Computed values

When IrW3O8 (space group Immm) is calculated with PBEsol (remark: doubtful: the cell and its end members may not have kept one structure), the energy of mixing from IrO2 and WO2 in the P42/mnm structure is 19.85 meV/atom.